Calculated properties

r²SCAN predicts that DyPdZn (space group P6̄2m) (remark: 4f levels left out) has a theoretical band gap of 0.0 eV.